DFT results

Compound & Space group & Case & Functional & Theoretical band gap [eV] \\
\hline
Al2AsP & R3m & 1 + 1 superlattice & DFT (r2SCAN) & 1.72 \\
CdI2 & - & sheet, two layers, turned 180°, I over a deeper I & revPBE+D3(BJ)+SOC & 2.04 \\